Simulation summary

Formula & Space group & System & Method & Remark & Result \\
\hline
silver & Fm-3m, cubic & 1/2⟨110⟩ dislocation of 60° character, b ∥ ⟨110⟩ with b = 1/2⟨110⟩, ξ ∥ ⟨110⟩, (111) glide plane, periodic array of dipoles with cores spaced 25 Å & r2SCAN on PBEsol geometries & not checked against measurements & line energy (core and elastic parts) 0.375 eV/Å \\
aluminum & Fm-3m, cubic & 90° Lomer dislocation, Burgers vector 1/2⟨110⟩, line along ⟨110⟩, glide plane (001), core structure: spread on (001), dipole array with cores 42 Å apart & DFT-PBEsol & not checked against measurements & line energy (core and elastic parts) 0.800 eV/Å; excess volume per unit length 11.5 Å³/Å \\
silicon carbide & F-43m, cubic & Frank partial bounding an extrinsic stacking fault, partial with b = 1/3⟨111⟩ bounding a (111) stacking fault, ξ ∥ ⟨110⟩, lowest-energy core of those found, dipole supercell with cores 15 Å apart & dielectric-dependent r2SCAN hybrid on r2SCAN geometries & not checked against measurements; the cell has little or no gap, so it may not be converged; an electronic state is unsure & line energy (core, elastic and stacking fault parts, mean of the C and Si cores) 2.722 eV/Å \\
zinc oxide & P6_3mc, hexagonal & 90° Shockley partial dislocation on the basal plane, Burgers vector 1/3⟨1-100⟩, line along ⟨11-20⟩, glide plane (0001), core structure: glide set, unreconstructed, dipole array with cores 15 Å apart & HSE06 on r2SCAN geometries & not checked against measurements; the cell has little or no gap, so it may not be converged; an electronic state is unsure & line energy (core, elastic and stacking fault parts, mean of the O and Zn cores) 0.825 eV/Å \\
gallium antimonide & F-43m, cubic & full 60° dislocation, Burgers vector 1/2⟨110⟩, line along ⟨110⟩, glide plane (111), core structure: Ga core: glide set, with a 5/7 ring and a single period; Sb core: glide set, with a 5/7 ring and its core atoms paired along the line, dipole array with cores 21 Å apart & dielectric-dependent r2SCAN hybrid on r2SCAN geometries & not checked against measurements & line energy (core and elastic parts, mean of the Ga and Sb cores) 0.811 eV/Å \\
copper & Fm-3m, cubic & 1/2⟨110⟩ dislocation of 60° character, b ∥ ⟨110⟩ with b = 1/2⟨110⟩, ξ ∥ ⟨110⟩, (111) glide plane, periodic array of dipoles with cores spaced 22 Å & DFT-PBEsol & not checked against measurements & line energy (core and elastic parts) 0.553 eV/Å; prelogarithmic elastic factor 0.267 eV/Å; excess volume per unit length 1.9 Å³/Å \\
CdTe & F-43m & Frank partial of vacancy type, Burgers vector 1/3⟨111⟩, line along ⟨110⟩, fault plane (111), lowest core structure found, dipole array with cores 22 Å apart & dielectric-dependent r2SCAN hybrid on r2SCAN geometries & not checked against measurements; a split core, whose energy depends on the cell & line energy (core, elastic and stacking fault parts, mean of the Cd and Te cores) 0.580 eV/Å \\
aluminum nitride & P6_3mc, hexagonal & threading edge dislocation (TED), 1/3⟨11-20⟩(1-100) slip system, dislocation line along [0001], lowest-energy core configuration found, dipole supercell with cores 16 Å apart & dielectric-dependent r2SCAN hybrid on r2SCAN geometries & not checked against measurements & line energy (core and elastic parts, mean of two unlike cores) 2.788 eV/Å \\
boron arsenide & F-43m, cubic & undissociated screw dislocation, b = 1/2⟨110⟩, line direction ⟨110⟩, lowest-energy core found, periodic dislocation dipole, core separation 17 Å & HSE06 on r2SCAN geometries & not checked against measurements; a split core, whose energy depends on the cell; the lowest core is split in two, so its energy depends on the cell & line energy (core and elastic parts) 1.399 eV/Å \\
iron & Im-3m, cubic & edge dislocation with Burgers vector along ⟨100⟩, b = ⟨100⟩, ξ ∥ ⟨011⟩, (011) glide plane, periodic array of dipoles with cores spaced 19 Å & r2SCAN on RPBE geometries & not checked against measurements & line energy (core and elastic parts) 1.161 eV/Å \\
boron phosphide & F-43m, cubic & 30° Shockley partials, Burgers vector 1/6⟨112⟩, line along ⟨110⟩, glide plane (111), core structure: glide set, with its core atoms paired along the line, dipole array with cores 15 Å apart & HSE06 on r2SCAN geometries & not checked against measurements & line energy (core, elastic and stacking fault parts, mean of the B and P cores) 0.802 eV/Å \\
Ir & Fm-3m & 1/2⟨110⟩ edge dislocation, Burgers vector 1/2⟨110⟩, line along ⟨112⟩, glide plane (111), dipole array with cores 24 Å apart & DFT-PBEsol & not checked against measurements & line energy (core and elastic parts) 2.194 eV/Å; prelogarithmic elastic factor 1.166 eV/Å; excess volume per unit length 3.6 Å³/Å \\
boron nitride & F-43m, cubic & 30° Shockley partials, 1/6⟨112⟩(111) slip system, line along ⟨110⟩, most stable core structure found, dipole array with a core–core distance of 12 Å & dielectric-dependent r2SCAN hybrid on r2SCAN geometries & not checked against measurements; the cell has little or no gap, so it may not be converged; an electronic state is unsure & line energy (core, elastic and stacking fault parts, mean of the B and N cores) 1.586 eV/Å \\
carbon & Fd-3m, cubic & 30° Shockley partials, Burgers vector 1/6⟨112⟩, line along ⟨110⟩, glide plane (111), core structure: glide set, with its core atoms paired along the line, dipole array with cores 11 Å apart & dielectric-dependent r2SCAN hybrid on r2SCAN geometries & not checked against measurements & line energy (core, elastic and stacking fault parts) 1.631 eV/Å \\
aluminum phosphide & F-43m, cubic & full 60° dislocation, Burgers vector 1/2⟨110⟩, line along ⟨110⟩, glide plane (111), core structure: shuffle set, with a fivefold column, dipole array with cores 18 Å apart & HSE06 on r2SCAN geometries & not checked against measurements & line energy (core and elastic parts, mean of the Al and P cores) 1.278 eV/Å \\
Ge & Fd-3m & perfect screw dislocation, Burgers vector 1/2⟨110⟩, line along ⟨110⟩, lowest core structure found, dipole array with cores 20 Å apart & dielectric-dependent r2SCAN hybrid on r2SCAN geometries & not checked against measurements; the cell has little or no gap, so it may not be converged; a split core, whose energy depends on the cell; the lowest core is split in two, so its energy depends on the cell & line energy (core and elastic parts) 0.763 eV/Å \\